First-principles data

Within TASK, a vacant As site near the interface of Al2O3 with As-terminated GaAs(001) (3.6 Å into the GaAs from interface 1, the upper As-terminated (001) face of GaAs against Al2O3, at a site bonded to 4 Ga) (remark: one site in one model; a metastable level in HSE06; includes a wider rearrangement of the stack; the defect moves or rebonds away from this site; the same calculation in HSE06 missed its lab check) is found to have a +1/0 CTL relative to the GaAs VBM of 0.40 eV.
a single As vacancy near where HfO2 meets the Ga-terminated (001) face of GaAs (GaAs side of interface 1 (upper cation-terminated (001) face, against HfO2), 7.6 Å deep, coordinated by 4 Ga) was studied in HISS (remark: one site in one model; one charge is only metastable; includes a wider rearrangement of the stack; the same calculation in HSE06 missed its lab check), where its -1/-2 CTL relative to the GaAs VBM equals 1.65 eV.
Within HISS, an As vacancy near the interface of pseudomorphic Al0.25Ga0.75As on GaAs(001) (9.2 Å into the GaAs from interface 1, at a site bonded to 4 Ga) (remark: one site in one model; the defect moves or rebonds away from this site; not converged with the cell's size; the same calculation in HSE06 missed its lab check) is found to have a -1/-3 CTL relative to the GaAs VBM of 1.04 eV.
Within r²SCAN, an As vacancy near the heterointerface of In0.5Ga0.5P grown pseudomorphically on GaAs(001) (depth 4.9 Å in GaAs from interface 1, 4 Ga nearest neighbours) (remark: one site in one model; a metastable level in HSE06; the defect moves or rebonds away from this site; not converged with the cell's size; the same calculation in HSE06 missed its lab check) is found to have a -1/-2 CTL relative to the GaAs VBM of 0.75 eV and a -2/-3 CTL relative to the GaAs VBM of 0.51 eV.